Simulation summary

CoPdNi3 (space group R3m), (11-20) surface, 6.3 Å film
functional: DFT-r2SCAN
net magnetic moment: 0.92 μB per atom

Ni3Cu (space group R-3m)
functional: DFT-HSE06
net magnetic moment: 0.63 μB per atom

monoclinic wolframite-type copper tungstate, (010) slab, thickness t = 11.0 Å
functional: HSEsol
remark: not the ground state
net magnetic moment: 0.17 μB per atom

CoPt5 (space group P-62m), (10-10) slab, thickness t = 8.2 Å
functional: DFT-PBEsol
net magnetic moment: 0.69 μB per atom

U2TlSe6 (space group Immm), (100) slab, thickness t = 5.9 Å
functional: DFT-PBEsol
net magnetic moment: 0.40 μB per atom

VAsTe (space group Immm)
functional: DFT-PBEsol
net magnetic moment: 0.23 μB per atom

UBiTe (space group P4/nmm), (100) surface, 6.5 Å film
functional: vdW-DF2
net magnetic moment: 0.79 μB per atom

FeIr3Zn2 (space group Cmmm), (010) slab, thickness t = 12.7 Å
functional: DFT-HSE06
net magnetic moment: 0.76 μB per atom